Computed values

Compound & Symmetry & Case & Method & Remark & Result & measured \\
\hline
Cd3 Mg2 Se3 Te2 & R3m & -1.2% [0001] uniaxial strain & B1WC & - & theoretical band gap 1.25 eV & - \\
Al7 Cu1 & P$\bar{1}$ & fixed AgAl$_{7}$ cell & DFT-r2SCAN & - & ⟨d$_{NN}$⟩ 2.789 angstrom; mean Cu-site bond distance (CN = 12) 2.823 angstrom & - \\
Ag2 Cl6 Ti1 & R$\bar{3}$ & fixed Ag$_{2}$ZrCl$_{6}$ cell & DFT-r2SCAN & - & theoretical band gap 1.69 eV & - \\
Ir3Ge & I4/mcm & on the lattice of Ir3Si & DFT-r2SCAN & - & theoretical band gap 0.00 eV & - \\
BePb4SSe4 & R3m & - & MACE-MPA-0 (machine-learned potential) & without LO-TO splitting & top zone-centre optical mode 379 1/cm & - \\
greenockite (cadmium sulphide) & - & -1.5% [1$\bar{1}$00] uniaxial strain, lateral dimensions fixed & PBEsol0 & - & theoretical minimum vertical band gap 2.470 eV & unstrained CdS (P63mc): band gap = 2.42 eV (bulk) \\
Al3 C2 N1 Ti6 & Cm & +2.4% equibiaxial strain in (010) & DFT-HSE06 & without LO-TO splitting & top zone-centre optical mode 704 1/cm & - \\
In2AlGaSe4 & P1 & - & r2SCAN+D4 & - & mean electronic dielectric constant ε$_{∞}$ 8.639; orientationally averaged refractive index in the long-wavelength limit 2.939 & - \\
iron orthoniobate & Cmmm & - & mBEEF & not the ground state & theoretical band gap 0.81 eV & FeNbO4 (phase not stated): optical gap = 2.05 eV (indirect, photoelectrolysis quantum efficiency) \\
Al3 Au4 Ga1 Mg4 & P$\bar{4}$3m & - & TM & - & near-Fermi-level density of states (DOS, window half-width ≈ 0.4 eV) 0.382 states/eV per atom & - \\
Ta8MnMo & P-1 & - & DFT-HSE06 & - & aggregate shear-wave velocity V$_{S}$ 2.299 km s⁻¹; Debye temperature derived from elastic moduli 297.9 K & - \\
C40 VSi2 & P6222 & - & DFT-PBEsol & - & lowest optical phonon frequency at Γ (imaginary shown as negative) 156.7 1/cm & - \\